HSEsol gives Cs2CuSb (space group P3121) a magnetic moment of 0.0 μB per atom.

r2SCAN+U gives Ag2MnF6 (space group P42/mnm) a magnetic moment of 0.3 μB per atom.

r2SCAN gives Ti4C3S (space group P63/mmc) a magnetic moment of 0.0 μB per atom.

r2SCAN gives B20 NiSi (space group P213) a magnetic moment of 0.0 μB per atom.